Calculated properties

Compound  Symmetry  Case  Method  Result
rhombohedral Ba1 Ge7 P12  R-3  -2% (0001) biaxial strain  DFT-PBEsol  strain-induced change in total energy 6.845 meV/atom; average in-plane stress (σ_xx + σ_yy)/2 (tensile > 0) -2.625 GPa
K2NiF4-type Ca2GeO4  I4/mmm  +1% uniaxial strain along [110]  PET-OMAD-S+D3(BJ) (machine-learned potential)  strain-induced change in total energy 0.763 meV/atom; uniaxial stress σ (positive in tension) 2.147 GPa
trigonal ordered Hg₀.₇₅Zn₀.₂₅S₀.₅Te₀.₅  P3m1  -1.2% (0001) biaxial strain  OFR2  strain-induced change in total energy 2.187 meV/atom; average in-plane stress (σ_xx + σ_yy)/2 (tensile > 0) -1.014 GPa
tetragonal Ga2 Sn1 Te1  I-42d  uniaxial [100] strain of -1.5%  DFT-r2SCAN  strain-induced change in total energy 1.050 meV/atom; uniaxial stress σ (positive in tension) -0.693 GPa
orthorhombic Ba1 O3 Sr3  Imm2  -0.5% (001) biaxial strain  DFT-PBEsol  strain-induced change in total energy 0.178 meV/atom; average in-plane stress (σ_xx + σ_yy)/2 (tensile > 0) -0.172 GPa
rock-salt CdS  Fm-3m  -1.5% biaxial strain in the (110) plane  SevenNet-l3i5+D3(BJ) (machine-learned potential)  strain-induced change in total energy 3.492 meV/atom; average in-plane stress (σ_xx + σ_yy)/2 (tensile > 0) -1.882 GPa
monoclinic ordered Mg₀.₅Cd₀.₅Sn₂O₃  Pm  -2% (001) biaxial strain  r²SCAN+D3(BJ)  strain-induced change in total energy 2.517 meV/atom; average in-plane stress (σ_xx + σ_yy)/2 (tensile > 0) -1.002 GPa
orthorhombic Al2 In1 N6 Sc3  Amm2  uniaxial [010] strain of +2.4%  DFT-r2SCAN  strain-induced change in total energy 4.832 meV/atom; uniaxial stress σ (positive in tension) 5.994 GPa